Computed values

| Compound | Case | Functional | Remark | Core-level Ru 3d5/2 binding energy (from the Fermi level, calibrated to one measured line) [eV] | Core-level Ru 3d5/2 binding-energy shift (relative to the substrate's own line) [eV] |
|---|---|---|---|---|---|
| pristine Ru(0001) | surface Ru atom (bonded to 9 Ru, and to In of the adsorbate; level with the adsorbate-free surface's top heavy atom; one of 3 alike) beside reacted InMe3 (split into CH3In (on Ru) and 2 × CH3 (on Ru)), coverage 0.99 per nm² | RPBE ΔSCF on r²SCAN+rVV10 geometries | its lab check passed, but had no case like this; other products may be lower | 279.62 | -0.38 |